Ga-Zn-O in the amorphous phase (Ga:Zn at. ratio 5:1), H that isn't a hydroxyl's at interstitial H (charge 0; with a neutral H atom or a hole on O) by LAK on r2SCAN geometries (remark: a learned potential made the glass; such forms are almost never the stable ones) => ⟨a_iso(¹H)⟩ over 5 sites 1141 MHz, minimum isotropic ¹H hyperfine coupling constant over 5 sites 1071 MHz, maximum ¹H Fermi contact term among 5 sites 1181 MHz, 1σ width of the distribution of ¹H isotropic hyperfine couplings over 5 sites 45 MHz
clean (0001) surface of ruthenium, one impact of a neutral 5 eV H atom, normally incident on a substrate at 0 K, aimed 0.1 Å off the outermost ruthenium atom, along a line 0.10 Å from top-layer ruthenium and 1.48 Å from ruthenium 2.0 Å beneath the top, depths from the outermost substrate atom, negative on the vacuum side by r2SCAN molecular dynamics (remark: one trajectory, not a mean; leaves out the loss to the electrons, which may be larger) => depth of the incident particle at 10.3 fs -2.36 Å